First-principles data

Within HISS, ScSeO in Cmce (remark: doubtful) is found to have a calculated band-gap energy of 0.76 eV.
W2Se3Te in P3m1 (-3% (0001) biaxial strain) was studied in M06-SX, where its calculated band-gap energy equals 1.57 eV.
Within evGW0@PBEsol, BaS in R3m is found to have a calculated band-gap energy of 3.60 eV. When BaS (NaCl type, Fm-3m) is measured, the band gap is 3.81 eV (single crystal, 2 K, indirect, X conduction band to Gamma valence band).
rock-salt CdS in Fm-3m (+0.5% uniaxial strain along [110]) was studied in PBEsol+D3(BJ)+SOC (remark: doubtful: the gap is so narrow that the bands may be crossed or inverted), where its calculated band-gap energy equals 0.08 eV. When unstrained CdS (phase not stated) is measured, the band gap is 2.42 eV (direct, bulk).